With PBEsol, we obtain for NaLiNb2O6 (R32) (remark: doubtful) a CBM effective mass of 0.58 mₑ.

With PBE, we obtain for ZrTi3N4 (C2/m) (-1.5% uniaxial strain along [001]) a volume of 10 A^3/atom.

Calculations on an ultrathin sheet of Mo3ReS8 (in-plane strain: +2%, biaxial) with PBE yield an electron work function of 4.4 eV.

With PBEsol, we obtain for Ga2GeSiO7 (#8) a volume of 11 A^3/atom.

Calculations on Ta3V (#10) (-1.6% (001) biaxial strain) with PBEsol yield a distance from tantalum to the furthest atom in its first coordination sphere of 3.359 Å and a (001) out-of-plane strain of 1.844 %.

With r2SCAN, we obtain for ZrNb2MoN4 (#8) (+1% (100) biaxial strain) a DOS within ~0.2 eV of EF of 0.244 states/eV per atom, a strain-induced change in total energy of 3.190 meV/atom and a mean in-plane normal stress in the tension-positive convention of 4.755 GPa.

Calculations on Ga3P2As (#44) with r2SCAN yield a bulk modulus B of 82 GPa.

Calculations on an ultrathin sheet of zirconium(IV) selenide with r²SCAN+rVV10 yield an electron affinity χ of 5.1 eV.

With PBE+rVV10L, we obtain for CrFeZnTl (#99) (remark: not the ground state) a net magnetization of 1.3 μB per atom.

Calculations on Rb4HCl3 (I4/mmm) with PET-OMat-S (machine-learned potential) yield an enthalpy of formation of -1.6 eV/atom.

Calculations on HfCo2Si (#123) (-1% [110] uniaxial strain) with PBEsol yield a DOS within ~0.2 eV of EF of 0.682 states/eV per atom, a strain-induced change in total energy of 0.777 meV/atom and a σ (uniaxial, tension positive) of -2.014 GPa.

Calculations on an ultrathin sheet of aluminium trichloride (in-plane strain: +3%, biaxial) with PBEsol yield a strain-induced change in total energy of 11.04 meV/atom and an average in-plane stress (tensile positive) of 1.454 N/m.

Calculations on ordered In0.5Ga0.5P0.5Sb0.5 (#25) (+2.4% (100) biaxial strain) with vdW-DF-cx yield a strain-induced change in total energy of 11.19 meV/atom and a mean in-plane normal stress in the tension-positive convention of 2.634 GPa.

Calculations on InGaP2 (P3m1) with GFN1-xTB (tight binding) yield a lowest zone-centre optic mode frequency (negative when imaginary) of 54.47 cm^-1.

With vdW-DF-C09, we obtain for GeBiSbTe4 (#119) a volume of 33 A^3/atom.

Calculations on L10 PtZn (P4/mmm) (+2% biaxial strain in the (001) plane) with LDA (remark: doubtful) yield a strain-induced change in total energy of 4.689 meV/atom and a mean in-plane normal stress in the tension-positive convention of 3.788 GPa.

With PBEsol, we obtain for TiCoCuNi (#99) a volume of 12 A^3/atom.

Calculations on an ultrathin sheet of GeAsSe with LDA yield an electron affinity χ of 4.0 eV.

Calculations on ZnSiSb2 (R3m) with PBE yield a volume of 29 A^3/atom.

Calculations on BaAg2TiSe4 (I222) with PBE yield a volume of 28 A^3/atom.

With r2SCAN, we obtain for ordered Sn0.25Ge0.25Si0.5O2 (#6) (-1.5% (100) biaxial strain) a distance from tin to the furthest atom in its first coordination sphere of 2.067 Å and a (100) out-of-plane strain of 1.567 %.

With SevenNet-l3i5 (machine-learned potential), we obtain for Bi4O3S3 (#10) (remark: without LO-TO splitting) a maximum zone-center phonon frequency (no LO-TO splitting) of 346 cm^-1.

Calculations on IrIn6Si2O8 (#225) (-1.2% (001) biaxial strain) with revTPSS (remark: doubtful) yield a DOS within ~0.4 eV of EF of 0.142 states/eV per atom.

With PBEsol, we obtain for LaFe5 (#191) a lowest zone-centre optic mode frequency (negative when imaginary) of 90.43 cm^-1.

With PBE, we obtain for ZrPt3Se8 (C2/m) (-1.5% uniaxial strain along [001]) a theoretical energy gap of 0.0 eV.

With r2SCAN, we obtain for Ga2AlPAs2 (#156) (-0.75% (11-20) biaxial strain) a (11-20) out-of-plane strain of 0.418 %.

Calculations on Cu2GaAlO4 (P-3m1) (-1% biaxial strain in the (0001) plane) with r2SCAN yield a CBM effective mass of 0.56 mₑ.

With LDA, we obtain for PbZn3Se2Te2 (#6) an enthalpy of formation of -0.4 eV/atom.

Calculations on ordered AlP0.2As0.8 (#8) (at the lattice parameters of Ga5PAs4) with r2SCAN yield a harmonic mean of the directional hole effective masses of 0.289 mₑ.

With SevenNet-l3i5 (machine-learned potential), we obtain for Ta2WNbP4 (#156) a volume of 16 A^3/atom.

Calculations on ordered Ge0.1Si0.9 (#160) with PBE yield a volume of 21 A^3/atom.

Calculations on IrPdNi2Si2Ge2 (#6) (-1.5% (001) biaxial strain) with LDA yield a DOS within ~0.2 eV of EF of 0.310 states/eV per atom.